DFT results

1. YRh<sub>2</sub>Sn [P6<sub>3</sub>/mmc], substitutional In impurity at the Sn site, substitution level 1/8: DFT (r2SCAN) substitution energy 0.47 eV
2. BaAu<sub>4</sub>In<sub>6</sub> [P-6m2], substitutional Ag impurity at the In site (11-fold site), substitution level 1/18: TM (remark: doubtful: it includes the strain energy of another functional's geometry) substitution energy 0.13 eV
3. Ge<sub>11</sub>SiC<sub>4</sub> [Pm], substitutional N impurity at the C site (site 1 of 4), substitution level 1/8: optB86b-vdW (remark: doubtful: it includes the strain energy of another functional's geometry) substitution energy -0.37 eV
4. hexagonal Ga<sub>2</sub>S<sub>3</sub>, substitutional Au impurity at the Ga site (site 1 of 2), substitution level 1/12: DFT (PBEsol) substitution energy 2.79 eV
5. HfS2 [I41/amd], As substituting for S, 1 in 16: DFT (r2SCAN) (remark: doubtful: it includes the strain energy of another functional's geometry) substitution energy 3.08 eV
6. SrPb<sub>3</sub>Ti<sub>4</sub>O<sub>12</sub> [Amm2], substitutional In impurity at the Pb site (site 1 of 3), substitution level 1/6: r2SCAN+rVV10 (remark: doubtful: it relaxed to a cell whose proportions differ from the given one's by over 8%) substitution energy 1.03 eV
7. RbH<sub>3</sub>O<sub>2</sub> [Cmc2<sub>1</sub>], substitutional K impurity at the Rb site, substitution level 1/6: DFT-LDA (remark: doubtful: it includes the strain energy of another functional's geometry) substitution energy -0.04 eV
8. CdAl<sub>4</sub>As<sub>4</sub>Se [R3m], substitutional Ge impurity at the As site (site 1 of 4), substitution level 1/16: DFT (PBEsol) substitution energy 1.71 eV